Simulation summary

low-density non-crystalline InGaZnO₄ (mass density 5.53 g/cm³), Ga atom (bonded to 4 O at 1.80 to 1.88 Å), quenched sample no. 2, free of defects by DFT (r2SCAN) (remark: such values missed their lab check; a learned potential made the glass) → ⁷¹Ga quadrupolar coupling constant C_Q -20.2 MHz, electric field gradient asymmetry parameter 0.85